Calculated properties

B3LYP-D4/C-PCM gives the second intermediate in the aqueous cleavage of the V-O bond of VO(OH)2-OVO(OH)2 (a cluster model of V2O5) by HCl (3 further explicit waters, etchant at 1 mol/L, its parts already together, a path on which the metal first binds the new group; at this point: with the bond whole and a new group other than water on the metal) a distance between the central V and the leaving O of 1.846 Å, a V–Cl distance to the incoming group of 2.248 Å and a bond angle between the newly attached and departing groups of 110 °.